Calculated properties

Calculations on the recoil ejection of Ge from the surface of Ge(100)-(2×1) surface with all dimers doubly occupied by Cl (one per dimer atom) (kick along the outward normal to the Ge atom, which has 4 Ge-Ge bonds to the surface and lies 3.28 Å below the highest atom, 1.28 nm² cell at 0 K) with r2SCAN molecular dynamics (remark: not checked against measurements) yield an estimated final outward KE of ejected Ge following a recoil of 10.42 eV of 0.07 eV.